- Me-amd adsorbed on Ru(10-15), Me-amd: N,N'-dimethylacetamidinate: rev-vdW-DF2 minimum bond length from adsorbed-species nitrogen to surface ruthenium 2.03 Å, longest intra-adsorbate C-N bond length 1.46 Å, carbon–carbon bond length in the adsorbate 1.51 Å